hafnium tantalum nitride (HfTaN) (space group P3m1), constrained to the HfZrN lattice / DFT-r2SCAN / density of states within about 0.2 eV of the Fermi level 0.246 states/eV per atom / mean Fermi velocity 4.552 10⁵ m/s / Drude plasma energy (mean over directions) 3.199 eV / Drude plasma energy (in the basal plane) 2.940 eV / Drude plasma energy (along c) 3.664 eV / resistivity times mean free path, ρλ (mean over directions) 26.83 10⁻¹⁶ Ω m²
Mg3In2 (space group P-3m1) / DFT-r2SCAN (remark: doubtful) / density of states within about 0.2 eV of the Fermi level 0.364 states/eV per atom